Ca-Si co-doped wurtzite AlN with 12.5% Ca and 12.5% Si on the cation sites, zero stress, one Al₃₆Ca₆Si₆N₄₈ SQS supercell, best unconstrained minimum-energy path found for switching 48 f.u. / r2SCAN+rVV10 / volume per cation site (at the transition state): 22.35 Å³ / c/a ratio (at the transition state): 1.630 / theoretical band gap (at the transition state): 3.00 eV
antipolar orthorhombic (Pbca) HfO2 with Ba on 3.12% of the cation sites and compensating vacancies on 1.56% of the O sites, clamped to the polar phase's (111) plane at +1% biaxial strain, in its own lowest orientation, one quasi-random Hf31BaO63 cell / r2SCAN+rVV10 / volume per cation site: 33.80 Å³ / mean in-plane stress (positive if tensile): 4.7 GPa
Be-doped wurtzite Zn₀.₆₇Mg₀.₃₃O with Be on 8.33% of cation sites, zero stress, one Zn₂₈Mg₁₆Be₄O₄₈ SQS supercell, best unconstrained minimum-energy path found for switching 48 f.u. / r2SCAN+rVV10 / volume per cation site (at the transition state): 22.81 Å³ / c/a ratio (at the transition state): 1.578 / theoretical band gap (at the transition state): 2.20 eV
polar orthorhombic Hf₀.₅Zr₀.₅O₂ (space group Pca2_1) with 12.5% of the cations replaced by Ga and 12.5% by Nb, zero external stress, single Hf₁₂Zr₁₂Ga₄Nb₄O₆₄ SQS cell, concerted ferroelectric switching via tetragonal geometry / r2SCAN+rVV10 (remark: the tetragonal structure is distorted) / volume per cation site (at the transition state): 33.24 Å³ / theoretical band gap (at the transition state): 3.52 eV
layered hexagonal (held flat) Ga0.75Sc0.25N with In on 16.7% of the cation sites, stress-free, one quasi-random Ga28Sc12In8N48 cell / r2SCAN+rVV10 / volume per cation site: 24.33 Å³ / c/a ratio: 1.331
polar orthorhombic (Pca21) HfO2 with Gd on 6.25% of the cation sites and F on 3.12% of the anion sites, stress-free, one quasi-random Hf30Gd2O62F2 cell / r2SCAN+rVV10 / volume per cation site: 33.64 Å³ / mean polar displacement of the anions from their fluorite sites: 0.280 Å
La-doped wurtzite AlN with La on 16.7% of cation sites, (0001) layer biaxially strained by +2%, one Al₄₀La₈N₄₈ quasirandom cell, no configurational averaging / r2SCAN+rVV10 / volume per cation site: 24.30 Å³ / c/a ratio: 1.547 / mean internal parameter u: 0.3882 / mean in-plane stress (positive if tensile): 6.5 GPa
Hf₀.₅Zr₀.₅O₂:Dy (Pca2₁, 6.25% cation-site substitution, 1.56% of O sites vacant for charge balance), cell and ions relaxed to zero stress, single Hf₁₅Zr₁₅Dy₂O₆₃ SQS cell / r2SCAN+rVV10 / volume per cation site: 33.88 Å³ / mean polar displacement of the anions from their fluorite sites: 0.273 Å
B1-phase AlN with Gd occupying 8.33% of cation sites, cell and ions relaxed to zero stress, single Al₄₄Gd₄N₄₈ SQS cell / r2SCAN+rVV10 / volume per cation site: 17.84 Å³
antipolar orthorhombic Pbca HfO₂ with a tin cation fraction of 12.5%, cell and ions relaxed to zero stress, single Hf₂₈Sn₄O₆₄ SQS cell / r2SCAN+rVV10 / volume per cation site: 32.84 Å³
polar orthorhombic Hf₀.₅Zr₀.₅O₂ (space group Pca2_1) with 12.5% of the cations replaced by Sc and 12.5% by Ta, cell and ions relaxed to zero stress, single Hf₁₂Zr₁₂Sc₄Ta₄O₆₄ SQS cell / r2SCAN+rVV10 / volume per cation site: 33.02 Å³ / mean polar displacement of the anions from their fluorite sites: 0.285 Å
wurtzite AlN with Ca on 4.17% of the cation sites and Si on 4.17% of the cation sites, stress-free, one quasi-random Al44Ca2Si2N48 cell, lowest unconstrained path found for polarization reversal in 48 formula units / r2SCAN+rVV10 / volume per cation site (at the transition state): 21.46 Å³ / c/a ratio (at the transition state): 1.615 / theoretical band gap (at the transition state): 3.89 eV
P42/nmc ZrO₂ containing 12.5 cation% La, 6.25 cation% Si and compensating vacancies on 3.12% of O sites, cell and ions relaxed to zero stress, single Zr₂₆La₄Si₂O₆₂ SQS cell / r2SCAN+rVV10 (remark: the tetragonal cell is distorted, and is tetragonal only on average) / volume per cation site: 34.87 Å³
antipolar orthorhombic Pbca Hf₀.₂₅Zr₀.₇₅O₂, cell and ions relaxed to zero stress, single Zr₂₄Hf₈O₆₄ SQS cell / r2SCAN+rVV10 / volume per cation site: 33.45 Å³
o-Hf₀.₅Zr₀.₅O₂ (Pca2₁, polar), on a (111) polar-phase template at -1% epitaxial strain, in its own energetically favored orientation, one Hf₁₆Zr₁₆O₆₄ quasirandom configuration / r2SCAN+rVV10 / volume per cation site: 33.11 Å³ / mean in-plane stress (positive if tensile): -4.1 GPa
centrosymmetric orthorhombic (Pbcn) HfO₂ with Bi dopants on 6.25% of the metal sites and dopant-compensating vacancies on 1.56% of the O sites, cell and ions relaxed to zero stress, single Hf₃₀Bi₂O₆₃ SQS cell / r2SCAN+rVV10 / volume per cation site: 36.32 Å³
wurtzite GaN carrying Mg on the cation sublattice at 2.08% site occupancy and O on the anion sublattice at 2.08% site occupancy, cell and ions relaxed to zero stress, single Ga₄₇MgN₄₇O SQS cell / r2SCAN+rVV10 / volume per cation site: 22.66 Å³ / c/a ratio: 1.628 / mean internal parameter u: 0.3771
Hf₀.₅Zr₀.₅O₂:Sm (Pca2₁, 12.5% cation-site substitution, 3.12% of O sites vacant for charge balance), cell and ions relaxed to zero stress, single Hf₁₄Zr₁₄Sm₄O₆₂ SQS cell / r2SCAN+rVV10 (remark: the polar phase is strongly distorted) / volume per cation site: 34.37 Å³ / mean polar displacement of the anions from their fluorite sites: 0.176 Å
wurtzite Al₀.₆₇Sc₀.₃₃N carrying Mg on the cation sublattice at 4.17% site occupancy and O on the anion sublattice at 4.17% site occupancy, cell and ions relaxed to zero stress, single Al₃₀Sc₁₆Mg₂N₄₆O₂ SQS cell / r2SCAN+rVV10 / volume per cation site: 23.09 Å³ / c/a ratio: 1.512 / mean internal parameter u: 0.3995
B-doped wurtzite GaN with B on 4.17% of cation sites, (0001)-oriented film at 0% epitaxial strain, biaxial, one Ga₄₆B₂N₄₈ special quasirandom structure, uniform switching through the hexagonal layered (h-BN-type) phase / r2SCAN+rVV10 / volume per cation site (at the transition state): 22.11 Å³ / c/a ratio (at the transition state): 1.633 / theoretical band gap (at the transition state): 2.59 eV
Mg-Si co-doped wurtzite GaN with 25% Mg and 25% Si on the cation sites, zero stress, single Ga₂₄Mg₁₂Si₁₂N₄₈ SQS, homogeneous polarization switching via the nonpolar h-BN-like phase / r2SCAN+rVV10 / volume per cation site (at the transition state): 21.09 Å³ / c/a ratio (at the transition state): 1.343 / theoretical band gap (at the transition state): 1.99 eV
tetragonal (P42/nmc) HfO₂:Y with Y at a cation-site fraction of 6.25% and compensating V_O at an O-site fraction of 1.56%, on a (111) polar-phase template at +1% epitaxial strain, in its own energetically favored orientation, one Hf₃₀Y₂O₆₃ quasirandom configuration / r2SCAN+rVV10 (remark: the tetragonal cell is distorted, and is tetragonal only on average) / volume per cation site: 33.46 Å³ / mean in-plane stress (positive if tensile): 1.1 GPa
polar orthorhombic (Pca21) ZrO2 with Gd on 12.5% of the cation sites and Nb on 12.5% of the cation sites, stress-free, one quasi-random Zr24Gd4Nb4O64 cell, uniform polarization reversal through the tetragonal structure / r2SCAN+rVV10 (remark: 4f levels left out) / volume per cation site (at the transition state): 34.59 Å³ / theoretical band gap (at the transition state): 3.65 eV
Sc-doped wurtzite GaN with Sc on 45.8% of cation sites, cell and ions relaxed to zero stress, single Ga₂₆Sc₂₂N₄₈ SQS cell / r2SCAN+rVV10 / volume per cation site: 25.13 Å³ / c/a ratio: 1.539 / mean internal parameter u: 0.3928
polar orthorhombic (Pca21) ZrO2 with Y on 12.5% of the cation sites, Ti on 6.25% of the cation sites and compensating vacancies on 3.12% of the O sites, stress-free, one quasi-random Zr26Y4Ti2O62 cell, lowest unconstrained path found for polarization reversal in 32 formula units / r2SCAN+rVV10 (remark: the polar phase is strongly distorted) / volume per cation site (at the transition state): 34.32 Å³ / theoretical band gap (at the transition state): 3.38 eV
Ca-Si co-doped wurtzite Al₀.₇₅Sc₀.₂₅N with 2.08% Ca and 2.08% Si on the cation sites, cell and ions relaxed to zero stress, single Al₃₄Sc₁₂SiCaN₄₈ SQS cell / r2SCAN+rVV10 / volume per cation site: 22.63 Å³ / c/a ratio: 1.556 / mean internal parameter u: 0.3903
polar orthorhombic (Pca21) ZrO2 with Ca on 9.38% of the cation sites and compensating vacancies on 4.69% of the O sites, stress-free, one quasi-random Zr29Ca3O61 cell / r2SCAN+rVV10 (remark: the polar phase is strongly distorted) / volume per cation site: 34.26 Å³ / mean polar displacement of the anions from their fluorite sites: 0.205 Å
Hf₀.₅Zr₀.₅O₂:Sc (Pca2₁, 6.25% cation-site substitution, 1.56% of O sites vacant for charge balance), (111) layer biaxially strained by -2%, one Hf₁₅Zr₁₅Sc₂O₆₃ quasirandom cell, no configurational averaging / r2SCAN+rVV10 / volume per cation site: 32.75 Å³ / mean polar displacement of the anions from their fluorite sites: 0.282 Å / mean in-plane stress (positive if tensile): -8.2 GPa
wurtzite ZnO with Na on 16.7% of the cation sites and Al on 16.7% of the cation sites, stress-free, one quasi-random Zn32Na8Al8O48 cell / r2SCAN+rVV10 / volume per cation site: 23.73 Å³ / c/a ratio: 1.589 / mean internal parameter u: 0.3830
Yb-doped wurtzite AlN with Yb on 16.7% of cation sites, cell and ions relaxed to zero stress, single Al₄₀Yb₈N₄₈ SQS cell / r2SCAN+rVV10 / volume per cation site: 22.57 Å³ / c/a ratio: 1.573 / mean internal parameter u: 0.3868
polar orthorhombic (Pca21) ZrO2 with Gd on 3.12% of the cation sites and Ta on 3.12% of the cation sites, stress-free, one quasi-random Zr30GdTaO64 cell, uniform polarization reversal with the polar and spacer layers swapping roles / r2SCAN+rVV10 (remark: the band's highest image may be no saddle; another path to the same state is lower; 4f levels left out) / volume per cation site (at the transition state): 36.92 Å³ / theoretical band gap (at the transition state): 4.73 eV
o-ZrO₂ (Pca2₁, polar), (001) film, ε_biax = 0%, homogeneous ferroelectric switching, layer-swapping path (polar to spacer, spacer to polar) / r2SCAN+rVV10 / volume per cation site (at the transition state): 34.00 Å³ / theoretical band gap (at the transition state): 4.74 eV